| Compound | Symmetry | Method | Remark | Energy of mixing from Ag2B2S3Se and Ag2B2Te3Se in the C2 structure [meV/atom] |
|---|---|---|---|---|
| Ag2B2TeS2Se | C2 | DFT-r2SCAN | doubtful: the cell and its end members may not have kept one structure | 0.997 |